1. clean TiN (100) facet, imidazole adsorbed, supercell area of 1.16 nm²: r²SCAN+rVV10 (remark: its electronic state is in doubt) shortest adsorbate–surface N–Ti distance (N of the adsorbate, Ti of the surface) 2.24 Å, sum of the Bader net atomic charges over the adsorbed molecule -0.01 e